1. non-polar orthorhombic (Pbcn) HfO2 with Be on 3.12% of the cation sites and compensating vacancies on 1.56% of the O sites, stress-free, one quasi-random Hf31BeO63 cell: DFT-LDA (remark: not checked against measurements) min(apc, bpc, cpc) 4.903 angstrom, second-longest pseudocubic lattice parameter 5.133 angstrom, largest of the three pseudocubic cell lengths 5.606 angstrom
2. In2O3 with an amorphous structure, O atom (neighbours In at 2.10 Å (which has 5 O), In at 2.21 Å (6 O), In at 2.21 Å (6 O); 2.48 Å from the defect) at an O vacancy (charge +2; the missing O was bonded to 3 In; nearest metals In at 2.5 Å, In at 2.7 Å, In at 2.8 Å, In at 2.9 Å and In at 3.6 Å), 1 eV broadening, energy scale calibrated to ZnO's measured peak: r2SCAN with a full core hole (remark: such values missed their lab check; a learned potential made the glass) O K-edge absorption onset at a cross section of 0.25 Mb 530.61 eV, intensity-weighted mean energy of the O K-edge absorption (528–548 eV) 538.10 eV, O K-edge XAS peak position (1st of 3 peaks) 533.1 eV, O K-edge photoabsorption peak location (no. 2 of 3) 538.3 eV, hν at O K-edge XAS peak 3 of 3 543.1 eV
3. oxidation of the Si-Si bond in the SiGe cluster model Si(GeH3)2(OH)-SiH3 by aqueous H2O2, 3 further explicit waters, etchant at 1 mol/L, multistep oxidation: LC-ωPBE-D3(BJ)/SMD//B3LYP-D4 (remark: this method missed its lab check; the change with temperature is unreliable) log10 of the Eyring rate constant per bond (s⁻¹) at 80 °C and 1 M etchant -8.8
4. clean Mo(110) surface, bis(diethylamino)silane adsorbed on a full inhibitor layer of butanethiol (bound by BuSH → C4H9S* + ½ H2; 5.9 per nm²), 1.54 nm² cell: r2SCAN+rVV10 smallest adsorbate–inhibitor H–H separation 2.22 angstrom, h(Si) of the precursor above the uppermost heavy atom of the unperturbed layer 3.2 angstrom, sum of the Bader net atomic charges over the adsorbed molecule 0.01 e
5. (101) face of alpha-cristobalite SiO2 carrying 4.9 hydroxyls per square nanometre as single silanols, O atom (in C6H20Hf2N3O3; bonded to 2 Hf) of the adsorbed product of the step Hf-O-H* + Hf(NMe2)4 → Hf-O-Hf(NMe2)3* + HNMe2 (earlier: HfCl4 binds at O-H and loses Cl as HCl, then H2O replaces the grafted group's Cl with OH, releasing HCl (three times)), coverage 0.61 per nm²: HSE06 ΔSCF on r2SCAN+rVV10 geometries (remark: its lab check passed, but had no case like this; the product may have lower forms) EB(O 1s) (adsorbate-free surface E_vac = 0, calibrated to one experimental line) 535.51 eV, O 1s chemical shift referenced to the substrate's own O 1s line -2.44 eV
6. zinc blende boron nitride, hydrogen interstitial defect, charge +1: HSE06 hybrid DFT (remark: from a small supercell, whose images affect the defect strongly) dNN(H–N) 1.01 angstrom, dNN(H–B) 1.40 angstrom, H–N distance to the 2nd nearest N atom 1.69 angstrom, distance from H to each of its 2nd to 3rd closest B neighbors 1.84 angstrom
7. an O vacancy with added H near the interface of amorphous Al2O3 on amorphous InGaZnO4, 2.0 Å into the amorphous Al2O3 from interface 1: TASK (remark: one site in one model; shallow levels aren't counted; the passivant doesn't stay bonded at the defect; includes a wider rearrangement of the stack; its depth differs with its charge) stable charge state at the a-InGaZnO4 VBM 3 e, equilibrium defect charge in the n-type limit, EF = EC of amorphous InGaZnO4 1 e
8. formation of the SiF(NH3)⁺/F⁻ ion pair in electron collisions with free SiF2(NH3) molecules: B2GP-PLYP-D3(BJ)//ωB97X-D3(BJ) (remark: not checked against measurements) thermodynamic energy threshold E_thr at 0 K 9.00 eV
9. amorphous HfO2, one He atom: transition-state theory on r2SCAN on r2SCAN+rVV10 geometries (remark: not checked against measurements; a learned potential made the glass; uncertain by an order of magnitude or more; a real film may be far more permeable; in some cells the top is approximate, as no saddle converged) log10 of the permeability coefficient in mol/(m·s·Pa) at infinite dilution and 25 °C, median over 5 simulation cells -48.3, log10 of the permeability coefficient in mol/(m·s·Pa) at infinite dilution and 200 °C, median over 5 simulation cells -35.4, log10 of the permeability coefficient in mol/(m·s·Pa) at infinite dilution and 400 °C, median over 5 simulation cells -28.9
10. Mg at the symmetric Σ7 (21-30)[0001] tilt GB in hexagonal close-packed Ru, substituting for Ru, 3.28 solute atoms per nm²: r2SCAN meta-GGA minimum Mg-Ru internuclear distance 2.74 angstrom, q_Bader(Mg solute) 1.61 e, dilation normal to the GB plane relative to the clean GB 0.12 angstrom
11. amorphous mixed oxide of indium, gallium and zinc in the atomic proportions 1:2:1, Zn atom (bonded to 4 O and 1 H; to 5 O without the defect; 1.86 Å from the defect) at an O vacancy holding one H (charge +1; as H on metal; the missing O was bonded to 1 In, 1 Ga and 1 Zn; nearest metals Ga at 1.7 Å, Zn at 1.9 Å, In at 2.9 Å, Zn at 3.5 Å and Ga at 3.5 Å): r2SCAN meta-GGA (remark: not checked against measurements; a learned potential made the glass; includes a lasting rearrangement of the glass; without the cell's charged background, about 0.2 eV higher per unit of positive charge; with the core hole its sign may differ) Zn 1s binding energy shift without final-state effects, relative to the Zn average in the defect-free film 0.56 eV, ΔEB(Zn 1s, initial state) with respect to the same site in the defect-free cell 0.78 eV
12. the gas-phase dissociation CF3CHFCHF2 → CF3CHF + CHF2, parent molecule: 1,1,1,2,3,3-hexafluoropropane: B2GP-PLYP-D3(BJ)//ωB97X-D3(BJ) (remark: not checked against measurements) BDE at 0 K 3.78 eV
13. HCl adsorbed on W(110): optB88-vdW//rev-vdW-DF2 (remark: the same calculation in rev-vdW-DF2 missed its lab check on binding energies) harmonic free energy of adsorption at 10 Pa and 200 °C 0.63 eV, harmonic free energy of adsorption at 10 Pa and 300 °C 0.82 eV, harmonic free energy of adsorption at 10 Pa and 400 °C 1.02 eV
14. (10-10) face of AlN whose topmost Al atoms each carry one NH2 and whose topmost N atoms each carry one H, band of the N-H stretch of hydrogen-bonded NH bonded to three Al (one mode per cell) at the reacting site after the step N-H* + MoO2Cl2 → N-MoO2Cl* + HCl, 0.9 nm² cell: DFT (PBEsol) (remark: not checked against measurements; the product may have lower forms; rough, from few k-points) in-plane IR intensity per cell (x + y) 470 km/mol
15. amorphous In-Ga-Zn oxide (In:Ga:Zn = 1:3:6), O atom (bonded to 4 Zn; 2.98 Å from the defect) at an O vacancy holding one H (charge +1; as H on metal; the missing O was bonded to 1 In, 2 Ga and 1 Zn; nearest metals Ga at 1.8 Å, Zn at 1.9 Å, In at 2.6 Å, Ga at 2.9 Å and Ga at 3.3 Å): r2SCAN meta-GGA (remark: such values missed their lab check; a learned potential made the glass; includes a lasting rearrangement of the glass) ¹⁷O C_Q 1.57 MHz, quadrupolar asymmetry parameter ηQ 0.68
16. gas-phase reaction GaCl2(NEt2) → GaCl2 + NEt2: a collision-limit estimate on r2SCAN-D4//PBE0-D3(BJ) (remark: not checked against measurements) common logarithm of an upper bound on the high-pressure-limit rate constant in s⁻¹ at 200 °C -11.0, common logarithm of an upper bound on the high-pressure-limit rate constant in s⁻¹ at 300 °C -5.7, common logarithm of an upper bound on the high-pressure-limit rate constant in s⁻¹ at 400 °C -1.9
17. isolated system of one neutral rhodium atom and one neutral mercury atom, lowest electronic state found, relative to the separate atoms: scalar-relativistic LDA (remark: not checked against measurements) energy relative to the separated atoms at R = 1.5 Å 30.91 eV, energy relative to the separated atoms at R = 1.6 Å 19.32 eV, energy relative to the separated atoms at R = 1.8 Å 6.686 eV, energy relative to the separated atoms at R = 2 Å 1.385 eV, energy relative to the separated atoms at R = 2.2 Å -0.688 eV, energy relative to the separated atoms at R = 2.4 Å -1.345 eV
18. clean Si(001)-2×1, with its top layer of Ge, reaction Te (adatom) + Ge (top layer) → Te (top layer) + Ge (adatom) (incorporation of an adatom), 2.36 nm² cell: r2SCAN+rVV10 (remark: includes a rearrangement of the surface; its k-points omit Γ, so the gap may be too wide) highest occupied level of the slab (with Te in the top layer, and the Ge atom that it displaced as an adatom nearby, relative to vacuum) -5.18 eV, lowest unoccupied level of the slab (with Te in the top layer, and the Ge atom that it displaced as an adatom nearby, relative to vacuum) -4.44 eV
19. amorphous mixed oxide of indium, gallium and zinc in the atomic proportions 4:2:3, Ga atom (bonded to 4 O; 3.12 Å from the defect) at interstitial H (charge -1; as a hydroxyl; nearest metals Zn at 2.6 Å, In at 2.6 Å, In at 2.7 Å, Ga at 2.8 Å and Ga at 3.1 Å): HSE06 on r2SCAN geometries (remark: such values missed their lab check; a learned potential made the glass; it may ionize in a larger cell; metals trap two of the electrons, and in HSE06 such forms are almost never as stable as charge +1; the sign means little, as η is near 1) ⁷¹Ga quadrupole coupling constant (C_Q) -8.6 MHz
20. amorphous In-Zn oxide (In:Zn = 1:1), Zn atom (bonded to 5 O; 3.69 Å from the defect) at an O vacancy holding one H (charge -1; as H on metal; the missing O was bonded to 1 In and 3 Zn; nearest metals Zn at 1.8 Å, Zn at 2.1 Å, In at 2.2 Å, Zn at 2.4 Å and Zn at 3.3 Å): LAK on r2SCAN geometries (remark: such values missed their lab check; a learned potential made the glass; it may ionize in a larger cell; metals trap two of the electrons, and in HSE06 such forms are almost never as stable as charge +1) ⁶⁷Zn C_Q -16.9 MHz
21. gas-phase dissociative ionization e⁻ + BCl2(Me-amd) → BCl(Me-amd)⁺ + Cl + 2 e⁻, Me-amd: N,N'-dimethylacetamidinato: r2SCAN-D4//ωB97X-D3(BJ) (remark: not checked against measurements) thermodynamic energy threshold E_thr at 0 K 9.89 eV
22. AlMe2Cl adsorbed on a free monolayer of MoS2, with one top S in 16 missing, coverage 0.72 per nm², intact: ωB97M-V//r2SCAN+rVV10 (remark: not checked against measurements; counts from the monomer, though the vapour can be largely dimers) adsorption energy E_ads (negative = exothermic) -0.77 eV
23. dissociative electron attachment to gas-phase HCOOH producing HCO⁻ and OH, parent molecule: formic acid: PBE0-D3(BJ)//ωB97X-D3(BJ) (remark: not checked against measurements) thermodynamic energy threshold E_thr at 0 K 4.40 eV
24. trimethyl(pyrrolidino)silane adsorbed on β-Si3N4(0001) with 6.0 NH2 and 6.0 NH per nm², coverage 0.67 per nm², intact: r2SCAN+rVV10 shortest H···N hydrogen-bond distance (surface N-H donor) 2.16 angstrom
25. Si0.5Ge0.5(100), with OH on each dimer's Si and H on its Ge, on alternate sides of the row, after replacing 1.6 OH per nm² by Cl, 1.23 nm² cell: HSE06//r2SCAN+rVV10 (remark: one random arrangement of the alloy; r2SCAN+rVV10 missed its lab check on level shifts) Ev of the slab's upper half relative to E_vac -5.36 eV, vacuum-referenced CBM projected on the upper half of the slab -3.62 eV
26. clean NiAl(110), C atom (bonded to 3 H and N; one of 6 alike) of intact adsorbed SiH(NMe2)3, coverage 1.08 per nm²: r2SCAN ΔSCF on r2SCAN+rVV10 geometries (remark: its lab check passed, but had no case like this; at best metastable, as a reacted form is lower; the hole is probably overscreened in this small cell) C 1s XPS peak position on a Fermi-referenced binding-energy scale calibrated with one measured line 286.26 eV
27. Ir [Fm-3m], O migration by the interstitial mechanism, under 1 bar each of H2O and H2, as if the solution stayed dilute and no compound formed: PBEsol + harmonic transition-state theory on rescaled r2SCAN geometries and vibrations (remark: the same calculation in r2SCAN missed its lab check on diffusivities) log10 permeability in atoms/(m·s) at 100 °C -76.9, log10 permeability in atoms/(m·s) at 400 °C -33.5, log10 permeability in atoms/(m·s) at 800 °C -13.2
28. CHCHC adsorbed on Si-terminated ZrSi2(021) (axes c < a < b): rev-vdW-DF2 nearest-neighbour C_ads–Si_surf distance 1.86 angstrom, nearest-neighbour C_ads–Zr_surf distance 2.29 angstrom, largest C-C bond length inside the adsorbate 1.42 angstrom, C–H bond length in the adsorbate 1.10 angstrom
29. alpha-quartz GeO2 [P3121], Cl on O's site next to a vacancy of O, in the lowest form on its migration path: r2SCAN meta-GGA (remark: a rival form or path lies close; not checked against measurements) Ω_rel for q = +1 with EF at the valence-band maximum 1.0 Å^3, relaxation volume ΔV_rel of the +1 charge state, Fermi energy at the conduction band edge 7.7 Å^3
30. gas-phase dissociative ionization e⁻ + GeHMe3 → GeMe3 + H⁺ + 2 e⁻: r2SCAN-D4//ωB97X-D3(BJ) (remark: not checked against measurements) thermodynamic energy threshold E_thr at 0 K 17.11 eV
31. gas-phase reaction Hdmap → CH3CHCHN(CH3)CH3 + H2O, Hdmap: 1-dimethylamino-2-propanol: optB88-vdW//PBE0-D3(BJ) (remark: not checked against measurements) 298 K enthalpy of reaction 33.6 kJ/mol
32. Si adatom on Si-terminated A15 Mo3Si(210), ideal cut, lowest-energy termination: DFT (PBEsol) (remark: the same calculation in r2SCAN missed its lab check on pure metals' adatoms; this ideal face wouldn't be stable in equilibrium) barrier height for migration along the [001] direction 1.84 eV, migration energy barrier transverse to [001] 3.11 eV